At the r²SCAN+rVV10 level, a Cl atom (bonded to 3 Cu of the surface) of reacted SiMeCl3 (split into CH3Cl2Si (on Cu) and Cl (on Cu)) on bare Cu(111) slab (adsorbate coverage of 1.14 per nm²) (remark: other products may be lower) shows a length of the shortest bond from chlorine to surface copper of 2.36 angstrom, a longest Cl–Cu bond length to the surface of 2.39 angstrom and a height h above the top non-H atom of the adsorbate-free slab of 1.9 angstrom.